Simulation summary

crystal  space group  functional  shear modulus of elasticity [GPa]  Young's modulus [GPa]
Bi<sub>4</sub>Po<sub>7</sub>Sn  P-3m1  r2SCAN+rVV10  21  52